DFT results

formula  space group  system  functional  result
Cs2AuAs  Cmcm  -  r2SCAN  directional harmonic mean hole mass ⟨1/m$_h$*⟩⁻¹ 0.982 m_0; Hill shear modulus 5.80 GPa; Hill Young's modulus E$_H$ 15.70 GPa; ν$_{VRH}$ 0.352; speed of sound (longitudinal, polycrystalline) 2.057 km/s
PNO$_2$F$_6$  C2/m, no. 12  pressurized to 2 GPa  PBEsol+D3(BJ)  calculated band gap E$_g$ 3.53 eV